formula	symmetry	system	method	remark	result
B-doped zinc-blende Al₀.₇₅Sc₀.₂₅N (8.33% of cations replaced)	-	stress-free, one quasi-random Al32Sc12B4N48 cell	HSE06 on r2SCAN+rVV10 geometries	not checked against measurements	valence band offset relative to the wurtzite phase (anion-aligned) -0.22 eV; conduction band minimum relative to that of the wurtzite phase, anion-aligned -0.46 eV
Pb₂ZrTiO₆ (PZT 50/50)	R3m	Mo-for-Ti substitution (MoTi)	DFT (r2SCAN)	the spin is unsure	μ_Mo in the PAW sphere at defect charge state q = -1 2.31 μB
diamond-cubic germanium	-	Ga at an interstitial site (Gaᵢ), in the lowest form on its migration path	DFT (PBEsol)	the same calculation in r2SCAN missed its lab check	relaxation volume for q = +1, EF at the VBM 22.1 Å³; relaxation volume of the defect with charge +1, electron chemical potential at the CBM 29.2 Å³
dissociation of adsorbed SiBr₃N(CH₃)₂ to adsorbed N(CH₃)₂ and SiBr₃ on Si-terminated TiSi(210) (lattice constants b < c < a)	-	-	RPBE//rev-vdW-DF2	-	energy of the activated complex relative to the reactant in the gas phase 1.75 eV
transition state of the gas-phase reaction HfCp2Cl2 + Si(OH)(NH2)3 → Hf(OSi(NH2)3)CpCl2 + CpH	-	singlet path; second reactant: a molecular model of a silanol on nitride; surface modeled: silicon nitride	ωB97X-D3(BJ)	another of the model's groups binds in the highest saddle, which may lie too low	H-C distance (forming bond) 1.31 Å; Mayer bond order (MBO) of the H–C bond being formed 0.55
fluorinated β-Ga2O3(010), with 2.9 terminal F and 8.7 bridging F per nm²	-	etch step *GaF2 + HCl(g) → *GaF2-Cl + H (on 1 F) (HCl splitting its H-Cl bond), at a site with one Ga that starts bonded to F at 1.75, F at 1.99, O at 1.87, O at 1.87 and O at 2.05 Å, 1.37 nm² cell	r2SCAN+rVV10	the path only exchanges a proton, and ends with the molecule whole; the surface is metastable, as it has a lower form	Δμ⊥ per cell (initial surface → TS, outward positive) 0.19 e Å; outward dipole moment of the cell with the products adsorbed, relative to the unreacted surface 0.23 e Å
bare (0001) face of ruthenium	-	bis(acetylacetonato)dicarbonylruthenium adsorbed on a full inhibitor layer of (dimethylamino)trimethylsilane (bound by SiMe3(NMe2) → SiC5H14N* + ½ H2; 1.9 per nm²), less one molecule per cell,, 1.57 nm² cell	r2SCAN+rVV10	not checked against measurements	adsorption energy of the intact molecule, negative when bound -2.77 eV
the Σ17 (410)[001] symmetric tilt grain boundary in rutile TiO2	-	-	DFT (PBEsol)	from thin grains and few k-points, so it can be tenths of an eV off; the two grains' band edges are offset, which narrows the gap; may depend on the cell's size	highest occupied level minus bulk valence band maximum -0.14 eV; lowest unoccupied level relative to the bulk conduction band minimum 0.08 eV
vapor-phase ligand metathesis of AlF₃ with Al(C₂H₅)₃ giving Al(C₂H₅)F₂ and Al(C₂H₅)₂F	-	-	ωB97X-D3(BJ)	-	interatomic distance R(Al-C) of the newly created bond in the first product 1.93 Å; Mayer bond index for the Al-C bond formed in the first product 1.09; Al Hirshfeld charge (first product) 0.72 e; Al-F distance (new bond, second product) 1.67 Å; Al–F Mayer bond order in the second product (new bond) 1.06; Hirshfeld charge of the aluminum atom in the second product 0.63 e
(0001)-oriented LaF₃ surface	-	ligand transfer F* + Hhfac → hfac* + HF, which hands hfac to a top La atom (originally bonded to 9 F), 1.33 nm² cell	rev-vdW-DF2//r2SCAN+rVV10	r2SCAN+rVV10 missed its lab check on barriers; includes a rearrangement after desorption; the barrier may be largely the molecule's release from another site; the saddle may be that of another motion	overall energy barrier, desorption included (largest energy rise from any state to any later state) 0.78 eV
a-Al₂O₃ (7.2 OH/nm²)	-	reaction O-H* + MoCl5 → O-MoCl4* + HCl at a full inhibitor layer of dichlorodimethylsilane (bound by SiMe2Cl2 + H* → SiC2H6Cl* + HCl; 3.6 per nm²), less one molecule per cell,, 1.11 nm² cell, gas at 10 Pa	transition-state theory on rev-vdW-DF2//r2SCAN+rVV10	not checked against measurements; one patch of a glass that a learned potential made; the slab has a lower form; with estimated vibrations	log10 of the net rate per site in s⁻¹ at 250 °C, ignoring competing reactions -7.7; log10 of the net rate per site in s⁻¹ at 400 °C, ignoring competing reactions -6.3; log10 of the net rate per site in s⁻¹ at 550 °C, ignoring competing reactions -5.3
hydroxylated rutile-SnO₂(110) carrying 4.7 terminal OH nm⁻² and 4.7 bridging OH nm⁻²	-	reaction O-H* + O-InMe2* → (O)2InMe* + CH4 (later ligand exchange; following O-H* + InMe3 → O-InMe2* + CH4; the grafted In is bonded to one O and one OH of the surface), 1.29 nm² cell	transition-state theory on rev-vdW-DF2//r2SCAN+rVV10	r2SCAN+rVV10 missed its lab check on barriers; sensitive to the slab's thickness	lg(k/s⁻¹) at 100 °C -0.1; lg(k/s⁻¹) at 200 °C 2.7; lg(k/s⁻¹) at 300 °C 4.6; lg(k/s⁻¹) at 400 °C 5.9